Formula & Space group & Method & K$_{0}$ [GPa] \\
\hline
V$_{4}$InGeN$_{2}$ & P$\bar{6}$m2, No. 187 & DFT-r2SCAN & 134 \\
C$_{11}$H$_{19}$NO$_{4}$ & P1, No. 1 & r2SCAN+rVV10 & 13 \\
Ti2CuSi4 & Cmcm & DFT-r2SCAN & 140 \\
Ca$_{3}$Au$_{4}$Zn$_{4}$ & Immm, No. 71 & DFT-r2SCAN & 74 \\